DFT results

Crystal  Symmetry  Method  Remark  Result
Mo8Ta  No. 139  optB88-vdW  doubtful: it includes the strain energy of another functional's geometry  E_form -0.06 eV atom⁻¹
CdF6MgRb2  No. 225  r²SCAN  -  minimum optical phonon frequency ω_min at the Γ point (imaginary modes negative) 87.66 1/cm; orientationally averaged electronic relative permittivity ε_r,∞ 2.217; polarization-averaged long-wavelength refractive index 1.489; linear birefringence (e-ray index minus o-ray index) 0.000